MoP [P-6m2, hexagonal], vanadium diffusing interstitially
functional: r2SCAN
Bader charge on V at the saddle point: 0.94 e
transition-state vanadium magnetic moment: 0 μ_B
saddle-point relaxation volume: 19.2 Å3
shortest V–Mo separation in the transition-state geometry: 2.23 Å
shortest V–P separation in the transition-state geometry: 2.47 Å

TiSi2 [Fddd], free-standing 1.28 nm diameter [001] nanowire, with a the shortest axis and c the longest, 78 atoms per repeat, as Ti26Si52
functional: PBEsol on rescaled r2SCAN geometries
remark: this method missed its lab check on elements' work functions; partly reconstructed from the ideal cut
work function Φ: 3.87 eV

fluorinated monoclinic ZrO2(-111), with 18.0 F per nm², ligand transfer F* + Ga(CH3)3 → CH3* + GaF(CH3)2, which hands CH3 to a top Zr atom (originally bonded to 5 F and 3 O), 1.33 nm² cell
functional: transition-state theory on rev-vdW-DF2//r2SCAN+rVV10
remark: r2SCAN+rVV10 missed its lab check on barriers; a lower path may exist; the products lie above the transition state; the starting site has a lower form; the surface is metastable, as it has a lower form
log10 of the rate of passing over the activation barrier in s⁻¹ per available site, gas reactant at 1 Torr, 150 °C: -4.0
log10 of the rate of passing over the activation barrier in s⁻¹ per available site, gas reactant at 1 Torr, 250 °C: -3.4
log10 of the rate of passing over the activation barrier in s⁻¹ per available site, gas reactant at 1 Torr, 350 °C: -2.9
log10 k (k in s⁻¹) at 150 °C, starting from the adsorbed state: 3.9
log10 k (k in s⁻¹) at 250 °C, starting from the adsorbed state: 5.3
log10 k (k in s⁻¹) at 350 °C, starting from the adsorbed state: 6.3

Ge, substitutional As adjacent to substitutional Bi, total spin moment of 0 μB in the +2 charge state and 1 μB in the +1 charge state
functional: HISS
remark: one charge is never the lowest (negative U); the pair isn't bound at some charges; such barriers missed their lab check, and real ones can be far lower
classical h⁺ capture barrier (CCD curve crossing, q_initial = +1): 0.14 eV

short-circuited Mo(110)/HfO2(001)/Mo(110) capacitor with a polar Pca2_1 film, 8 cation planes thick, bcc Mo strained to fit the film, abrupt single-domain model, polarization counted from cubic fluorite, with 1 O removed for each outermost cation at its top interface, polarized toward the top interface
functional: LDA on r2SCAN+rVV10 geometries
remark: the same calculation in HSE06 missed its lab check
φBn at the interface where P points from the electrode into the film: 1.38 eV
electron injection barrier at the electrode to which the polarization points: 0.49 eV
p-type SBH (polarization away from the interface): 2.86 eV
hole injection barrier at the electrode to which the polarization points: 3.76 eV

initially bare GaAs(110), then modified (added Cl: 1.5 per nm²), recoil ejection of Cl from the surface, kick along the outward normal to the Cl atom, which has 1 Cl-Ga bond to the surface and is outermost, 1.35 nm² cell at 0 K, one trajectory after a recoil of 4.538 eV
functional: r2SCAN molecular dynamics
restoring force on Cl at 10.45 fs: 1.94 eV/Å
restoring force on Cl at 22.91 fs: 1.91 eV/Å
restoring force on Cl at 37.57 fs: 1.46 eV/Å
restoring force on Cl at 55.09 fs: 1.08 eV/Å
restoring force on Cl at 72.19 fs: 0.62 eV/Å
restoring force on Cl at 99.52 fs: 0.34 eV/Å

SiO2 on Si0.75Ge0.25(110) strained to Si, Si dangling bond (backed by three Si, a centre of the Pb family) near the interface, 0.9 Å into the Si0.75Ge0.25 from interface 1, total charge 0, reaction: Si• + HCl → Si-Cl + H
functional: r2SCAN+rVV10
remark: one path at one site in one model; not checked against measurements
reaction energy at infinite separation of reactants and products: 0.50 eV

aqueous silicon–hydrogen bond oxidation in the Si(SiH3)3–H cluster model of Si with HO2⁻ as the oxidant, 4 additional explicit water molecules, 1 M etchant, stepwise oxidation
functional: ωB97M-V/SMD//B3LYP-D4
remark: this method missed its lab check; probably too high, as this functional overestimates saddles with a long O-O bond
overall free-energy barrier ΔG‡ (25 °C, largest climb from the reactants or any earlier minimum): 96.7 kJ mol⁻¹
log₁₀(k_TST/s⁻¹) per bond (25 °C, [etchant] = 1 M): -4.2
log_10 of the per-bond second-order Eyring rate constant (M⁻¹ s⁻¹) at 25 °C in the dilute limit: -4.2

pristine Co(0001), ordered monolayer of the phosphonic acid C6H6F9O3P (R-PO(OH)2 → RPO3H* + ½ H2, R = 1H,1H,2H,2H-perfluorohexyl), 3.81 molecules per square nanometre, with 2 in the computational cell
functional: r2SCAN+rVV10 on rev-vdW-DF2 geometries
remark: this kind of calculation missed its lab check; such changes were mostly too negative
work function change upon coating: -0.37 eV

SiH3 adsorbed on Ni/Si-terminated NiSi(111) precovered with 6.9 Cl per nm², 1.16 nm² cell
functional: r2SCAN+rVV10//rev-vdW-DF2
remark: the same calculation in rev-vdW-DF2 missed its lab check on clean surfaces
formation energy referenced to gas-phase SiH4 and H2: -0.61 eV
ΔE_ads relative to the clean surface (positive = weaker adsorption): 0.36 eV

a-Zr2Al2O7, reaction Al-O + H2 → Al-H + H-O of one molecule with one Al-O bond, attack on the Al of one AlO5 unit, at a 1.81 Å bond selected for a low-lying product, leaving O shared by 2 Al and 1 Zr at 104° and 136° to that bond
functional: PBE0-D3(BJ) on r2SCAN+rVV10 geometries
remark: not checked against measurements; a learned potential made the glass; the search is unsure in glasses with a metal
energy of the pre-reaction complex relative to the gas-phase molecule and the bare glass: 0.79 eV

zircon (ZrSiO4), Au diffusing interstitially, path: the lowest for long-range travel along one line, charge +1
functional: PBEsol
remark: not checked against measurements
ΔP_min, lowest principal value of the transition-state elastic dipole tensor less the orientational average of the ground-state one (P > 0 for expansion): -2.6 eV
intermediate principal component of the activation elastic dipole, saddle point minus orientation-averaged ground state (positive if it expands the crystal): -1.4 eV
max. principal value of the migration dipole tensor, transition state minus orientational average of the ground state (> 0 for expansion): 2.3 eV

MoO2Br2(ads) on Mo3Si(110) with Si termination and a precoverage of 8.9 Si/nm², lateral cell area: 1.35 nm²
functional: rev-vdW-DF2
remark: this method missed its lab check on clean surfaces
surface binding energy of the adsorbate, Eb (negative if bound): -2.68 eV

substitutional Co on Sc sites at the Al3Sc(111)/O-terminated α-quartz SiO2(0001) coincidence interface, Sc-site substitutional solute 3.1 Å off the interface plane, 1 solute per 0.87 nm², 3:4 surface-cell ratio, 30° in-plane rotation, SiO2 under 1.7% and 1.7% strain
functional: r2SCAN
remark: not checked against measurements; an idealized interface, with no sites tried inside the SiO2; the partner has distorted; a lower structure may exist
solute segregation energy, referenced to a substitutional site in bulk Al3Sc (negative values favour segregation): -0.46 eV

amorphous Ga2O3, Ga atom (bonded to 4 O; 3.76 Å from the defect) at an O vacancy holding two H (charge 0; as two H on metals; the missing O was bonded to 3 Ga; nearest metals Ga at 1.8 Å, Ga at 1.9 Å, Ga at 2.0 Å, Ga at 2.8 Å and Ga at 3.2 Å)
functional: r2SCAN
remark: not checked against measurements; a learned potential made the glass; with the core hole its sign may differ
initial-state Ga 1s core-level binding energy shift relative to the Ga average in the defect-free film: 0.32 eV
Ga 1s binding energy shift in the initial-state approximation, relative to the same atom without the defect: 0.18 eV

GaSe-like AlTe monolayer supported on a polar α-In2Se3-like In2S3 monolayer, 1×1 on 1×1 cells, the polar layer strained to fit, as the polar layer's dipole switches from away from GaSe-type AlTe to toward it
functional: r2SCAN+rVV10
remark: not checked against measurements; rough, as the gap is nearly or fully closed
change in total energy per unit area: 2.06 meV/Å²
change in the electrostatic potential jump across the slab (upper minus lower vacuum): 2.492 V
change in the mean electrostatic potential at GaSe-type AlTe's atoms relative to the polar layer's: 1.070 V